| Crystal | Space group | Theory | Average Li-site bond length (6 nearest neighbors) [angstrom] |
|---|---|---|---|
| monoclinic Li2TiCrS4 | P2/m | DFT-r2SCAN | 2.610 |